r2SCAN run on MoRh5Ga4 (P4/mmm, #123) finished: real dielectric function ε1(633 nm) = 2.4, dielectric loss factor ε″ at 633 nm wavelength = 22
r2SCAN run on MoAlSb (I4mm, #107) finished: real dielectric function ε1(633 nm) = 35, dielectric loss factor ε″ at 633 nm wavelength = 15
r2SCAN run on Hf2Pd3Au4 (C2/m, #12) finished: real dielectric function ε1(633 nm) = 8.3, dielectric loss factor ε″ at 633 nm wavelength = 19